Simulation summary

We ran a collision-limit estimate on PBE0-D3(BJ) on the gas-phase reaction YCp3(NH3) → YCp3 + NH3 (remark: not checked against measurements) and found that its upper bound on log10(k∞/s⁻¹) at 200 °C is 8.9, its upper bound on log10(k∞/s⁻¹) at 300 °C is 10.3 and its upper bound on log10(k∞/s⁻¹) at 400 °C is 11.2.
We ran a collision-limit estimate on PBE0-D3(BJ) on the gas-phase reaction ScCp3 → ScCp2 + Cp (remark: not checked against measurements) and found that its upper bound on log10(k∞/s⁻¹) at 200 °C is -10.2, its upper bound on log10(k∞/s⁻¹) at 300 °C is -4.7 and its upper bound on log10(k∞/s⁻¹) at 400 °C is -0.9.
When the gas-phase reaction AsH2(OEt) → AsH2 + OEt is calculated with a collision-limit estimate on ωB97M-V//PBE0-D3(BJ) (remark: not checked against measurements), the upper bound on log10(k∞/s⁻¹) at 200 °C is -10.8, the upper bound on log10(k∞/s⁻¹) at 300 °C is -5.6 and the upper bound on log10(k∞/s⁻¹) at 400 °C is -1.9.
When the gas-phase reaction Sc(SiMe3)3 → Sc(SiMe3)2 + SiMe3 is calculated with a collision-limit estimate on ωB97M(2)//PBE0-D3(BJ) (remark: not checked against measurements), the upper bound on log10(k∞/s⁻¹) at 200 °C is -3.6, the upper bound on log10(k∞/s⁻¹) at 300 °C is 0.6 and the upper bound on log10(k∞/s⁻¹) at 400 °C is 3.5.
We ran a collision-limit estimate on CCSD(T)//PBE0-D3(BJ) on the gas-phase reaction TaF4(OH) → TaF4 + OH (remark: not checked against measurements) and found that its upper bound on log10(k∞/s⁻¹) at 200 °C is -35.9, its upper bound on log10(k∞/s⁻¹) at 300 °C is -26.6 and its upper bound on log10(k∞/s⁻¹) at 400 °C is -20.0.
When the gas-phase reaction VCl → V + Cl is calculated with a collision-limit estimate on PBE0-D3(BJ) (remark: not checked against measurements; a ground state's spin is unsure), the upper bound on log10(k∞/s⁻¹) at 200 °C is -35.7, the upper bound on log10(k∞/s⁻¹) at 300 °C is -26.9 and the upper bound on log10(k∞/s⁻¹) at 400 °C is -20.7.
When the gas-phase reaction GeCl3Br → GeCl2Br + Cl is calculated with a collision-limit estimate on PBE0-D3(BJ) (remark: not checked against measurements), the upper bound on log10(k∞/s⁻¹) at 200 °C is -21.7, the upper bound on log10(k∞/s⁻¹) at 300 °C is -14.9 and the upper bound on log10(k∞/s⁻¹) at 400 °C is -10.1.
When the gas-phase reaction Ti(tBu)(NMe2)3 → Ti(NMe2)3 + tBu is calculated with a collision-limit estimate on CCSD(T)//PBE0-D3(BJ) (remark: not checked against measurements), the upper bound on log10(k∞/s⁻¹) at 200 °C is -6.5, the upper bound on log10(k∞/s⁻¹) at 300 °C is -1.8 and the upper bound on log10(k∞/s⁻¹) at 400 °C is 1.4.
We ran a collision-limit estimate on ωB97M(2)//PBE0-D3(BJ) on the gas-phase reaction Sn(CH2SiMe3)Cl3 → SnCl3 + CH2SiMe3 (remark: not checked against measurements) and found that its upper bound on log10(k∞/s⁻¹) at 200 °C is -13.2, its upper bound on log10(k∞/s⁻¹) at 300 °C is -7.3 and its upper bound on log10(k∞/s⁻¹) at 400 °C is -3.2.
When the gas-phase reaction Ir(allyl)(cod) → Ir(allyl) + cod (cod: 1,5-cyclooctadiene) is calculated with a collision-limit estimate on r²SCAN-D4//PBE0-D3(BJ) (remark: not checked against measurements), the upper bound on log10(k∞/s⁻¹) at 200 °C is -23.7, the upper bound on log10(k∞/s⁻¹) at 300 °C is -16.0 and the upper bound on log10(k∞/s⁻¹) at 400 °C is -10.7.
We ran a collision-limit estimate on ωB97M(2)//PBE0-D3(BJ) on the gas-phase reaction GeH3(nPr) → GeH3 + nPr (remark: not checked against measurements) and found that its upper bound on log10(k∞/s⁻¹) at 200 °C is -16.2, its upper bound on log10(k∞/s⁻¹) at 300 °C is -10.1 and its upper bound on log10(k∞/s⁻¹) at 400 °C is -5.8.
We ran a collision-limit estimate on ωB97M-V//PBE0-D3(BJ) on the gas-phase reaction GeH3(NH2) → GeH2(NH2) + H (remark: not checked against measurements) and found that its upper bound on log10(k∞/s⁻¹) at 200 °C is -20.4, its upper bound on log10(k∞/s⁻¹) at 300 °C is -13.9 and its upper bound on log10(k∞/s⁻¹) at 400 °C is -9.4.
We ran a collision-limit estimate on ωB97M(2)//PBE0-D3(BJ) on the gas-phase reaction ZnMeCl → ZnMe + Cl (remark: not checked against measurements) and found that its upper bound on log10(k∞/s⁻¹) at 200 °C is -33.8, its upper bound on log10(k∞/s⁻¹) at 300 °C is -25.0 and its upper bound on log10(k∞/s⁻¹) at 400 °C is -18.8.
We ran a collision-limit estimate on ωB97M-V//PBE0-D3(BJ) on the gas-phase reaction Pb(NMe2)4 → Pb(NMe2)3 + NMe2 (remark: not checked against measurements) and found that its upper bound on log10(k∞/s⁻¹) at 200 °C is 9.4, its upper bound on log10(k∞/s⁻¹) at 300 °C is 11.5 and its upper bound on log10(k∞/s⁻¹) at 400 °C is 13.0.
We ran a collision-limit estimate on PBE0-D3(BJ) on the gas-phase reaction Sn(OAc)2 → Sn(OAc) + OAc (remark: not checked against measurements) and found that its upper bound on log10(k∞/s⁻¹) at 200 °C is -22.9, its upper bound on log10(k∞/s⁻¹) at 300 °C is -15.5 and its upper bound on log10(k∞/s⁻¹) at 400 °C is -10.3.
When the gas-phase reaction BiH2(OH) → BiH2 + OH is calculated with a collision-limit estimate on r²SCAN-D4//PBE0-D3(BJ) (remark: not checked against measurements), the upper bound on log10(k∞/s⁻¹) at 200 °C is -12.8, the upper bound on log10(k∞/s⁻¹) at 300 °C is -7.6 and the upper bound on log10(k∞/s⁻¹) at 400 °C is -3.9.